YSH [P63/mmc], +2% biaxial strain in the (11-20) plane
functional: r²SCAN
minimum optical phonon frequency ω<sub>min</sub> at the Γ point (imaginary modes negative): 114.2 cm⁻¹

GaGeN<sub>2</sub>Ti<sub>4</sub> [P-6m2]
functional: HSE06
N(E) within ~0.2 eV of E<sub>F</sub>: 0.361 states/eV per atom

AgAu<sub>5</sub> [Cmmm], under uniaxial strain of +1% in the [010] direction, other dimensions fixed
functional: r²SCAN
mean NN distance: 2.892 Å
shortest Ag–neighbor distance in the first coordination shell: 2.892 Å
longest Ag bond length in the first coordination shell: 2.936 Å

ordered V<sub>3</sub>Ge<sub>0.5</sub>Sn<sub>0.5</sub> [Pm-3]
functional: rVV10
remark: doubtful: it includes the strain energy of another functional's geometry
ΔE<sub>f</sub>: -0.11 eV per atom